Computed values

Q: What does r2SCAN give for the (0 1 7) facet of Ba3Pt4As4 (Immm, orthorhombic)?
A: The surface energy is 0.62 J/m2.

Task: estimate the r2SCAN+rVV10 result for LaGeBO5 (P31).
Answer: shear modulus 65 GPa and Young's modulus 170 GPa

Experiment gives As2S3 (amorphous, glass) a band gap of 2.4 eV (approximate value). Experiment gives As2S3 (phase not stated) a smallest direct gap of 2.8 eV (single crystal, absorption) and a density of 3490 kg/m³.
Task: estimate the HSE06+D3 result for As2S3 (Pnma, orthorhombic).
Answer: calculated least direct gap 1.88 eV, calculated band gap with spin-orbit coupling 1.77 eV, density 4.02 g/cm³ and energy above competing phases 36 meV/atom

Task: estimate the HSE06 result for Ag7PbCr8Zr8S32 (Fmm2, orthorhombic).
Answer: calculated band gap 0.00 eV